r2SCAN gives Ba2CrNbS6 (barium chromium niobium sulfide) (space group #225) (remark: not the ground state) a maximum zone-centre phonon frequency ω_max of the modelled cell of 440.2 cm-1 and a maximum local spin moment of 2.733 μ_B.
r2SCAN predicts that HgCd3STe3 (space group #38) has a maximum zone-centre phonon frequency ω_max of the modelled cell of 247.3 cm-1.
r2SCAN gives KAgNaIrH6 (space group F-43m) a maximum zone-centre phonon frequency ω_max of the modelled cell of 2179 cm-1.
PBEsol predicts that Ca2FeO3 (calcium iron oxide) (space group #71) (remark: not the ground state; doubtful: it relaxed to a cell whose proportions differ from the given one's by over 8%) has a maximum zone-centre phonon frequency ω_max of the modelled cell of 502.1 cm-1 and a maximum local spin moment of 3.422 μ_B.
PBEsol predicts that zinc diarsenide (space group #164) has a maximum zone-centre phonon frequency ω_max of the modelled cell of 195.6 cm-1.
HSE06 gives Cd6Se3Te2S (space group P31m) a maximum zone-centre phonon frequency ω_max of the modelled cell of 264.4 cm-1 and a ΔE_mix vs. P3m1 Cd2SeTe and P3m1 Cd2SeS of -3.179 meV/atom.
PBEsol predicts that intermetallic V4AlZn5 (space group #1) (remark: doubtful: the cells may differ in a second way, such as a distortion that only some of them made, so their differences needn't come from the stated change) has a maximum zone-centre phonon frequency ω_max of the modelled cell of 340.5 cm-1.
PBEsol gives tin dioxide (space group #72) a maximum zone-centre phonon frequency ω_max of the modelled cell of 846.6 cm-1.
r2SCAN predicts that Cu2InAlSe4 (copper indium aluminum selenide) (space group #82) has a maximum zone-centre phonon frequency ω_max of the modelled cell of 343.2 cm-1.
r2SCAN predicts that Rb2CrF5 (rubidium chromium fluoride) (space group #123) (+4.5% biaxial strain parallel to (001)) has a maximum zone-centre phonon frequency ω_max of the modelled cell of 633.0 cm-1, a maximum local spin moment of 2.533 μ_B, a total energy per atom referenced to zero strain of 10.10 meV/atom and a mean in-plane stress σ_∥ (positive = tensile) of 1.783 GPa.
PET-MAD-S 1.6 (machine-learned potential) gives intermetallic YPdIn (space group #189) a maximum zone-centre phonon frequency ω_max of the modelled cell of 163.6 cm-1.
PET-OMAD-S (machine-learned potential) gives intermetallic NbPt4 (space group #87) a maximum zone-centre phonon frequency ω_max of the modelled cell of 201.8 cm-1.